According to r2SCAN on HSE06 geometries, the As(N)–Mn(Ga) center in GaN (charge +2, spin 1, about C3v symmetry, nucleus: Mn with 3 N at 1.80 to 1.81 Å and 1 As at 2.23 Å, part of the defect and with the most spin) (remark: not checked against measurements) has a manganese-55 quadrupolar coupling constant of 17.2 MHz.